{"formula": "a-Al₂O₃ (7.2 OH/nm²)", "case": "reaction Ru(acac)2(CO)2 → Ru(acac)2(CO)* + CO (Ru(acac)2(CO)2 = bis(acetylacetonato)dicarbonylruthenium), surface cell area 2.22 nm², p = 10 Pa", "xc": "transition-state theory on rev-vdW-DF2//r²SCAN+rVV10", "remark": "this method missed its lab check on sticking probabilities; a higher saddle may lie on the way; an unconfirmed saddle; an upper limit; one patch of a glass that a learned potential made; the slab has a lower form; with estimated vibrations", "log10 of the first-order rate constant for reaction of the adsorbed species, in s⁻¹, at 250 °C": -6.9}
{"formula": "bare cubic TaN(100), distorted", "case": "reaction Mo(cht)(CO)3 → Mo(cht)(CO)2* + CO* (Mo(cht)(CO)3 = tricarbonyl(cycloheptatriene)molybdenum), 1.54 nm² cell, gas at 10 Pa", "xc": "transition-state theory on rev-vdW-DF2//r²SCAN+rVV10", "remark": "this method missed its lab check on sticking probabilities; a structure isn't fully relaxed; its electronic state is in doubt; the adsorbed molecule has a nearly broken bond; the ideal slab's distortion is peculiar to this cell; with estimated vibrations", "log10 of the first-order rate constant for reaction of the adsorbed species, in s⁻¹, at 250 °C": -3.0}
{"formula": "amorphous HfO2 with 6.7 OH per nm²", "case": "reaction Si3H8 → SiH(SiH3)2* + H*, 1.19 nm² cell, gas at 10 Pa", "xc": "transition-state theory on HSE06-D3(BJ)//r²SCAN+rVV10", "remark": "r2SCAN+rVV10 missed its lab check on sticking probabilities; one patch of a glass that a learned potential made; with estimated vibrations", "log10 of the first-order rate constant for reaction of the adsorbed species, in s⁻¹, at 250 °C": 0.9}
{"formula": "clean Ru(0001) surface", "case": "reaction HfCp(NMe2)3 → Hf(C5H5)(NMe2)2* + NMe2* (HfCp(NMe2)3 = (cyclopentadienyl)tris(dimethylamido)hafnium) at a full inhibitor layer of octylphosphonic acid (bound by OctPO3H2 → PC8H18O3* + ½ H2; 5.7 per nm²), surface cell area 1.57 nm², p = 10 Pa", "xc": "transition-state theory on rev-vdW-DF2//r²SCAN+rVV10", "remark": "not checked against measurements; a surface atom is drawn up, over an unknown barrier; from a constrained structure, not a true saddle; with estimated vibrations", "log10 of the first-order rate constant for reaction of the adsorbed species, in s⁻¹, at 250 °C": -90.7}
{"formula": "clean Co(0001) surface", "case": "reaction Hf(NMe2)4 → Hf(NMe2)3* + NMe2* (Hf(NMe2)4 = tetrakis(dimethylamido)hafnium) at a full inhibitor layer of butanal (bound by butanal → C4H7O* + ½ H2; 6.1 per nm²), less one molecule per cell,, surface cell area 1.47 nm², p = 10 Pa", "xc": "transition-state theory on rev-vdW-DF2//r²SCAN+rVV10", "remark": "not checked against measurements; a structure isn't fully relaxed; from a constrained structure, not a true saddle; the reference layer relaxed to a lower form; with estimated vibrations", "log10 of the first-order rate constant for reaction of the adsorbed species, in s⁻¹, at 250 °C": -28.6}
{"formula": "clean Cu(111) surface", "case": "reaction Ru(tmm)(CO)3 → Ru(tmm)(CO)2* + CO* (Ru(tmm)(CO)3 = tricarbonyl(trimethylenemethane)ruthenium) at a full inhibitor layer of HCOOH (bound by HCOOH → CHO2* + ½ H2; 6.7 per nm²), surface cell area 1.48 nm², p = 10 Pa", "xc": "transition-state theory on rev-vdW-DF2//r²SCAN+rVV10", "remark": "not checked against measurements; a lower path may exist; from a constrained structure, not a true saddle; the inhibitors move aside, over an unknown barrier; with estimated vibrations", "log10 of the first-order rate constant for reaction of the adsorbed species, in s⁻¹, at 250 °C": -5.4}
{"formula": "a-MoO₃ with 4.1 OH/nm² (Mo native oxide model)", "case": "reaction O-[C6H11]* + Hf(NMe2)4 → O-Hf(NMe2)3* + [C6H11]NMe2 (Hf(NMe2)4 = tetrakis(dimethylamido)hafnium) at a full inhibitor layer of 3-hexyne (bound by hexyne + H* → C6H11*; 2.7 per nm²), less one molecule per cell,, surface cell area 1.46 nm², p = 10 Pa", "xc": "transition-state theory on optB88-vdW//r²SCAN+rVV10", "remark": "not checked against measurements; from a constrained structure, not a true saddle; its electronic state is in doubt; one patch of a glass that a learned potential made; with estimated vibrations", "log10 of the first-order rate constant for reaction of the adsorbed species, in s⁻¹, at 250 °C": -2.6}
{"formula": "amorphous SiO2 with 4.1 OH per nm²", "case": "reaction O-[C3H9Si]* + SiH2I2 → O-SiH2I* + [C3H9Si]I at a full inhibitor layer of (dimethylamino)trimethylsilane (bound by SiMe3(NMe2) + H* → SiC3H9* + C2H7N; 2.8 per nm²), less one molecule per cell,, 1.45 nm² cell, gas at 10 Pa", "xc": "transition-state theory on rev-vdW-DF2//r²SCAN+rVV10", "remark": "not checked against measurements; one patch of a glass that a learned potential made; the slab has a lower form; with estimated vibrations", "log10 of the first-order rate constant for reaction of the adsorbed species, in s⁻¹, at 400 °C": -4.8}
{"formula": "bare Mo(110)", "case": "reaction [C12H28NSi]* + MoO2Cl2 → Cl* + [C12H28NSi]MoO2Cl* at a full inhibitor layer of (dimethylamino)dimethyl(octyl)silane (bound by SiMe2(nOct)(NMe2) → SiC12H28N* + ½ H2; 2.6 per nm²), 1.54 nm² cell, gas at 10 Pa", "xc": "transition-state theory on rev-vdW-DF2//r²SCAN+rVV10", "remark": "not checked against measurements; from a constrained structure, not a true saddle; the adsorbed precursor is ionized, so this holds only at about one per cell; the top may be a constrained point on the way into the layer; with estimated vibrations", "log10 of the first-order rate constant for reaction of the adsorbed species, in s⁻¹, at 400 °C": 0.3}
{"formula": "bare C54-phase TiSi₂(001)", "case": "reaction Hf(NMe2)4 → C8H23HfN4* + H* (by C-H scission; Hf(NMe2)4 = tetrakis(dimethylamido)hafnium) at a full inhibitor layer of acetylacetone (enol) (bound by Hacac → C5H7O2* + H*; 2.6 per nm²), surface cell area 1.57 nm², p = 10 Pa", "xc": "transition-state theory on optB88-vdW//r²SCAN+rVV10", "remark": "not checked against measurements; the slab has a lower form; with estimated vibrations", "log10 of the first-order rate constant for reaction of the adsorbed species, in s⁻¹, at 250 °C": -7.4, "log10 of the reactive sticking coefficient at 250 °C": -19.2}
{"formula": "Si(100)-2×1 fully covered by H–Si–Si–NH₂ dimers with the same orientation along the row", "case": "reaction Si-H* + Hf(MeCp)2Me(OMe) → Si-Hf(MeCp)2(OMe)* + CH4 (Hf(MeCp)2Me(OMe) = methoxo(methyl)bis(methylcyclopentadienyl)hafnium), surface cell area 1.18 nm², p = 10 Pa", "xc": "transition-state theory on rev-vdW-DF2//r²SCAN+rVV10", "remark": "this method missed its lab check on sticking probabilities; crowded by its periodic images; with estimated vibrations", "log10 of the first-order rate constant for reaction of the adsorbed species, in s⁻¹, at 250 °C": -2.1}
{"formula": "4H-SiC(0001), with one H on each top Si atom", "case": "reaction Si-H* + Hf(MeCp)2Me(OMe) → Si-OMe* + HfH(MeCp)2Me (Hf(MeCp)2Me(OMe) = methoxo(methyl)bis(methylcyclopentadienyl)hafnium), 0.98 nm² cell, gas at 10 Pa", "xc": "transition-state theory on rev-vdW-DF2//r²SCAN+rVV10", "remark": "this method missed its lab check on sticking probabilities; a lower path may exist; on the hexagonally stacked one of this polytype's two terraces; with estimated vibrations", "log10 of the first-order rate constant for reaction of the adsorbed species, in s⁻¹, at 250 °C": -16.3}
{"formula": "clean (100)-oriented TiN surface", "case": "reaction SiH3(NSi2H6) → SiH2(NSi2H6)* + H*, surface cell area 1.16 nm², p = 10 Pa", "xc": "transition-state theory on optB88-vdW//r²SCAN+rVV10", "remark": "r2SCAN+rVV10 missed its lab check on sticking probabilities", "log10 of the first-order rate constant for reaction of the adsorbed species, in s⁻¹, at 250 °C": 3.9, "base-10 logarithm of the reverse rate coefficient in s⁻¹ at 250 °C": 9.7, "log10 of the reactive sticking coefficient at 250 °C": -2.0}
{"formula": "a-InGaZnO₄ (6.9 OH/nm²)", "case": "reaction RuCp2 → Ru(C5H5)* + C5H5* (RuCp2 = bis(cyclopentadienyl)ruthenium), surface cell area 1.16 nm², p = 10 Pa", "xc": "transition-state theory on optB88-vdW//r²SCAN+rVV10", "remark": "r2SCAN+rVV10 missed its lab check on sticking probabilities; one patch of a glass that a learned potential made; other bonds change too; the saddle may be that of another motion; the slab has a lower form; with estimated vibrations", "log10 of the first-order rate constant for reaction of the adsorbed species, in s⁻¹, at 250 °C": -10.3}
{"formula": "amorphous WO3 with 4.1 OH per nm² (a model of tungsten's native oxide), carrying the product of Mo(C6H6)2 → Mo(C6H6)* + C6H6", "case": "reaction Mo(C6H6)* + H2 → MoH(C6H6)* + H* (with that H on an atom that held the fragment), 1.46 nm² cell, gas at 10 Pa", "xc": "transition-state theory on optB88-vdW//r²SCAN+rVV10", "remark": "not checked against measurements; a higher saddle may lie on the way; a lower path may exist; a spin crossing wasn't calculated; its electronic state is in doubt; one patch of a glass that a learned potential made; the precursor's own reaction is doubtful; with estimated vibrations", "log10 of the first-order rate constant for reaction of the adsorbed species, in s⁻¹, at 250 °C": 4.4}
{"formula": "clean W(110) surface", "case": "reaction HfCp(NMe2)3 → C11H22HfN3* + H* (by C-H scission; HfCp(NMe2)3 = (cyclopentadienyl)tris(dimethylamido)hafnium) at a full inhibitor layer of butyl(dimethylamino)dimethylsilane (bound by SiMe2(nBu)(NMe2) → SiC8H20N* + ½ H2; 2.0 per nm²), less one molecule per cell,, surface cell area 1.48 nm², p = 10 Pa", "xc": "transition-state theory on rev-vdW-DF2//r²SCAN+rVV10", "remark": "not checked against measurements; from a constrained structure, not a true saddle; the top may be a constrained point on the way into the layer; with estimated vibrations", "log10 of the first-order rate constant for reaction of the adsorbed species, in s⁻¹, at 250 °C": 8.5, "base-10 logarithm of the reverse rate coefficient in s⁻¹ at 250 °C": 1.7}
{"formula": "dimerized (100) face of Si₀.₅Ge₀.₅ (2×1 reconstruction, every dimer atom singly H-terminated)", "case": "reaction Si-H* + SiCl4 → Si-Cl* + SiHCl3, surface cell area 1.22 nm², p = 10 Pa", "xc": "transition-state theory on ωB97M-V//r²SCAN+rVV10", "remark": "r2SCAN+rVV10 missed its lab check on sticking probabilities; one random arrangement of the alloy; with estimated vibrations", "log10 of the first-order rate constant for reaction of the adsorbed species, in s⁻¹, at 250 °C": -4.8}
{"formula": "amorphous-like RuO₂ layer on Ru(0001) with 3.8 surface OH per nm² (modelling Ru's native oxide)", "case": "reaction Ru(acac)3 → C15H20O6Ru* + H* (by C-H scission; Ru(acac)3 = tris(acetylacetonato)ruthenium), surface cell area 1.57 nm², p = 10 Pa", "xc": "transition-state theory on rev-vdW-DF2//r²SCAN+rVV10", "remark": "this method missed its lab check on sticking probabilities; its electronic state is in doubt; one patch of a glass that a learned potential made; with estimated vibrations", "log10 of the first-order rate constant for reaction of the adsorbed species, in s⁻¹, at 250 °C": 2.3}
{"formula": "amorphous Si3N4 with 4.3 NH2 and 4.3 NH per nm²", "case": "reaction N-H* + Ru(EtCp)2 → N-Ru(EtCp)* + EtCpH (Ru(EtCp)2 = bis(ethylcyclopentadienyl)ruthenium) at a full inhibitor layer of octylphosphonic acid (bound by OctPO3H2 + NH2* → PC8H18O3* + NH3; 4.3 per nm²), 1.16 nm² cell, gas at 10 Pa", "xc": "transition-state theory on HSE06-D3(BJ)//r²SCAN+rVV10", "remark": "not checked against measurements; from a constrained structure, not a true saddle; its edge-sharing tetrahedra may be unusually reactive; one patch of a glass that a learned potential made; other bonds change too; the slab has a lower form; with estimated vibrations", "log10 of the first-order rate constant for reaction of the adsorbed species, in s⁻¹, at 250 °C": -68.8}
{"formula": "amorphous Ta2O5 with 4.7 OH per nm²", "case": "reaction Ru(tmm)(CO)3 → Ru(tmm)(CO)2* + CO (Ru(tmm)(CO)3 = tricarbonyl(trimethylenemethane)ruthenium) at a full inhibitor layer of butylphosphonic acid (bound by BuPO3H2 + OH* → PC4H10O3* + H2O; 4.7 per nm²), 1.27 nm² cell, gas at 10 Pa", "xc": "transition-state theory on ωB97M-V//r²SCAN+rVV10", "remark": "not checked against measurements; a structure isn't fully relaxed; from a constrained structure, not a true saddle; one patch of a glass that a learned potential made; other bonds change too; the inhibitors move aside, over an unknown barrier; the slab has a lower form; with estimated vibrations", "log10 of the first-order rate constant for reaction of the adsorbed species, in s⁻¹, at 250 °C": -83.4}